compound, space group, case, theory, result, lab value
HYO2, Pmn2_1, -, DFT (PBE), heat of formation -2.65 eV/atom, -
AlTaO4, C2/m, "(110) face, 10.9 Å film", HSE06@PBE, ionization energy 8.24 eV, -
MgZnCl4, C2/m, "ultrathin sheet, 1 layer", PBE+D3(BJ), mean nearest-neighbour distance 2.483 Å; vertical distance between the top and bottom atoms 2.778 Å; lattice constant a 3.584 Å; b lattice parameter 6.198 Å, -
SiC, R-3m, "(11-20) face, 6.2 Å film", Tersoff (force field), specific surface energy 2.31 J/m², SiC (phase not stated): mean surface energy 2.8 J/m² (ceramic)